hydroxylated α-quartz SiO2(0001) (9.7 geminal OH/nm²), surface O atom (bonded to H and Si, and to Hf of the adsorbate; donating an H bond to O; 0.2 Å above the adsorbate-free surface's top heavy atom) beside intact adsorbed HfI4, coverage = 0.70/nm2 by r2SCAN ΔSCF on r2SCAN+rVV10 geometries (remark: its lab check passed, but had no case like this) → O 1s core-level binding energy (CLBE, from the surface's pre-adsorption vacuum level, aligned to one measured peak) 538.81 eV, O 1s binding energy shift relative to the substrate peak 0.80 eV, initial-state component of the O 1s binding energy shift with respect to the substrate line 1.06 eV, core-hole screening contribution to the O 1s BE shift relative to the substrate signal -0.26 eV